orthorhombic Sn2GeSi (space group Pmm2), -0.75% (001) biaxial strain / r2SCAN+D3(BJ) / DOS near E_F (about ±0.2 eV) 0.032 states/eV per atom / strain energy 0.990 meV/atom / average in-plane normal stress (+ tensile, − compressive) -0.781 GPa
trigonal Cd2B (space group P-3m1), at the lattice parameters of Mg2B / DFT (PBEsol) / DOS near E_F (about ±0.2 eV) 0.317 states/eV per atom
tetragonal W2Zr3 (space group I4/mmm), at the lattice parameters of Ta3W2 / HSE06 hybrid DFT / DOS near E_F (about ±0.2 eV) 1.035 states/eV per atom
HfLiZn (space group P-6m2), on the lattice of HfCuZn / WC+SOC / DOS near E_F (about ±0.2 eV) 0.849 states/eV per atom / average band velocity magnitude at E_F 2.839 10⁵ m/s